Computed values

clean (111) surface of copper, Si atom (in ISi; bonded to I, and to 3 Cu of the surface) of reacted SiI4 (split into ISi (on Cu) and 3 × I (on Cu)), areal coverage of 1.14 per square nanometer | PBEsol ΔSCF on r2SCAN+rVV10 geometries (remark: its lab check passed, but had no case like this; other products may be lower) | Si 2p3/2 BE (vs. EF, one-point calibration to experiment): 99.61 eV
Si(100)-(2×1), with one OH and one H on each dimer, and every OH on the same side of the row, surface Si atom (bonded to O and Si, and to 2 O of the adsorbate; 0.4 Å below the adsorbate-free surface's top heavy atom) beside reacted RuO4 (split into O2Ru (on Si) and 2 × O (on Si)), coverage 0.85 per nm² | PBEsol ΔSCF on r2SCAN+rVV10 geometries (remark: its lab check passed, but had no case like this; other products may be lower) | Si 2p3/2 XPS peak position on a binding-energy scale zeroed at the adsorbate-free surface's vacuum level and calibrated with one measured line: 105.70 eV | ΔEB(Si 2p3/2) relative to the substrate line: 1.99 eV
GaAs(110) (clean surface), Si atom (in C3H9Si; bonded to 3 C, and to As of the surface) of the adsorbed product of the step SiMe3(NMe2) → SiMe3* + NMe2*, areal coverage of 0.74 per square nanometer | HSE06 ΔSCF on r2SCAN+rVV10 geometries (remark: its lab check passed, but had no case like this; the product may have lower forms) | Si 2p3/2 XPS peak position on a binding-energy scale zeroed at the adsorbate-free surface's vacuum level and calibrated with one measured line: 105.18 eV
α-SiO₂(0001) (quartz) with 9.7 geminal Si–OH groups per nm², surface Si atom (bonded to 3 O, and to C of the adsorbate; 1.0 Å below the adsorbate-free surface's top heavy atom) beside reacted CF2 (turned into CHF2O (with OH from the slab, on Si)), areal coverage of 0.70 per square nanometer | HSE06 ΔSCF on r2SCAN+rVV10 geometries (remark: its lab check passed, but had no case like this; other products may be lower) | Si 2p3/2 XPS peak position on a binding-energy scale zeroed at the adsorbate-free surface's vacuum level and calibrated with one measured line: 108.37 eV | ΔEB(Si 2p3/2) relative to the substrate line: -0.37 eV
clean (010) face of orthorhombic NiSi (Pnma, shortest axis b), surface Si atom (bonded to 4 Ni and Si, and to C of the adsorbate; 0.1 Å above the adsorbate-free surface's top heavy atom) beside reacted EtCOOH (split into C3H5O (on Ni and Si) and OH (on Si)), areal coverage of 0.89 per square nanometer | r2SCAN ΔSCF on r2SCAN+rVV10 geometries (remark: its lab check passed, but had no case like this; the thin slab distorts; the surface is metastable, as it has a lower form; other products may be lower) | Si 2p3/2 BE (vs. EF, one-point calibration to experiment): 99.00 eV | ΔEB(Si 2p3/2) relative to the substrate line: -0.57 eV | initial-state component of the Si 2p3/2 binding energy shift with respect to the substrate line: -0.58 eV | ΔBE_final(Si 2p3/2) vs. substrate peak: 0.01 eV
pristine CoSi₂(111) terminated by a complete Si–Co–Si triple layer, surface Si atom (bonded to 3 Co and 2 Si, and to O of the adsorbate; level with the adsorbate-free surface's top heavy atom; one of 2 alike) beside intact adsorbed Si(OEt)4, areal coverage of 0.91 per square nanometer | r2SCAN ΔSCF on r2SCAN+rVV10 geometries (remark: its lab check passed, but had no case like this) | Si 2p3/2 BE (vs. EF, one-point calibration to experiment): 99.72 eV | ΔEB(Si 2p3/2) relative to the substrate line: 0.33 eV | initial-state component of the Si 2p3/2 binding energy shift with respect to the substrate line: 0.30 eV | ΔBE_final(Si 2p3/2) vs. substrate peak: 0.03 eV
NiAl(110) (clean surface), Si atom (in Cl5Si2; bonded to 3 Cl and Si) of reacted Si2Cl6 (split into Cl5Si2 (on Ni) and Cl (on Al and Ni)), areal coverage of 1.08 per square nanometer | PBEsol ΔSCF on r2SCAN+rVV10 geometries (remark: its lab check passed, but had no case like this; other products may be lower) | Si 2p3/2 BE (vs. EF, one-point calibration to experiment): 102.10 eV
gaseous bis(bis(trimethylsilyl)amido)germanium (Ge(hmds)2), Si atom (bonded to N and 3 C; one of 4 alike), molecule in vacuo | r2SCAN ΔSCF on r2SCAN+rVV10 geometries | Si 2p3/2 binding energy (referenced to the vacuum level, calibrated to one measured line): 105.72 eV | silicon 2p3/2 core-electron binding energy shift (ΔCEBE) from Si bonded to 4 H in gaseous SiH₄: -1.38 eV | initial-state component of the Si 2p3/2 binding energy shift with respect to Si coordinated by 4 H atoms in gaseous SiH₄: -0.39 eV | final-state contribution to the Si 2p3/2 core-level shift relative to Si bonded to 4 H in gas-phase SiH₄: -0.99 eV
bare β-Si3N4(0001), surface Si atom (bonded to 3 N, and to Cl of the adsorbate; 0.3 Å below the adsorbate-free surface's top heavy atom; one of 3 alike) beside intact adsorbed HfCl4, coverage 0.67 per nm² | HSE06 ΔSCF on r2SCAN+rVV10 geometries (remark: its lab check passed, but had no case like this; the surface is metastable, as it has a lower form; partly dissociated, with a bond stretched by over 18%) | Si 2p3/2 XPS peak position on a binding-energy scale zeroed at the adsorbate-free surface's vacuum level and calibrated with one measured line: 107.63 eV | ΔEB(Si 2p3/2) relative to the substrate line: 0.82 eV
gaseous trimethoxy(phenyl)silane (SiPh(OMe)3), Si atom (bonded to 3 O and C), molecule in vacuo | r2SCAN ΔSCF on r2SCAN+rVV10 geometries | Si 2p3/2 binding energy (referenced to the vacuum level, calibrated to one measured line): 107.12 eV | silicon 2p3/2 core-electron binding energy shift (ΔCEBE) from Si bonded to 4 H in gaseous SiH₄: 0.02 eV | initial-state component of the Si 2p3/2 binding energy shift with respect to Si coordinated by 4 H atoms in gaseous SiH₄: 0.45 eV | final-state contribution to the Si 2p3/2 core-level shift relative to Si bonded to 4 H in gas-phase SiH₄: -0.43 eV
bare α-Al2O3(0001), Si atom (in SiH; bonded to H, and to 3 O of the surface) of reacted SiH2I2 (split into SiH (on O), H (on Al) and 2 × I (on Al)), coverage 0.73 per nm² | r2SCAN ΔSCF on r2SCAN+rVV10 geometries (remark: its lab check passed, but had no case like this; other products may be lower) | Si 2p3/2 XPS peak position on a binding-energy scale zeroed at the adsorbate-free surface's vacuum level and calibrated with one measured line: 106.66 eV
pristine C54 TiSi₂(001), surface Si atom (bonded to 3 Si and 3 Ti, and to O and Ru of the adsorbate; 0.3 Å below the adsorbate-free surface's top heavy atom) beside reacted RuO4 (split into O3Ru (on Si and Ti) and O (on Si and Ti)), areal coverage of 0.64 per square nanometer | r2SCAN ΔSCF on r2SCAN+rVV10 geometries (remark: its lab check passed, but had no case like this; the thin slab distorts; the surface is metastable, as it has a lower form; other products may be lower) | Si 2p3/2 BE (vs. EF, one-point calibration to experiment): 99.96 eV | ΔEB(Si 2p3/2) relative to the substrate line: 0.99 eV | initial-state component of the Si 2p3/2 binding energy shift with respect to the substrate line: 0.71 eV | ΔBE_final(Si 2p3/2) vs. substrate peak: 0.28 eV
gaseous (diethylamino)trimethylsilane (SiMe3(NEt2)), Si atom (bonded to N and 3 C), molecule in vacuo | r2SCAN ΔSCF on r2SCAN+rVV10 geometries | Si 2p3/2 binding energy (referenced to the vacuum level, calibrated to one measured line): 105.76 eV | silicon 2p3/2 core-electron binding energy shift (ΔCEBE) from Si bonded to 4 H in gaseous SiH₄: -1.34 eV | initial-state component of the Si 2p3/2 binding energy shift with respect to Si coordinated by 4 H atoms in gaseous SiH₄: -0.66 eV | final-state contribution to the Si 2p3/2 core-level shift relative to Si bonded to 4 H in gas-phase SiH₄: -0.68 eV